Q: What does PET-MAD, on structures that it relaxed and DFT didn't give for a (10-1)-oriented CaY₃Sb₄S₁₂ surface (space group #6) (remark: on the first side of (10−1), with the saddle 0.61 eV below the gas)?
A: The H₂O dissociation barrier starting from the gas-phase molecule, with energies and relaxed structures from a machine-learned interatomic potential is 0.00 eV.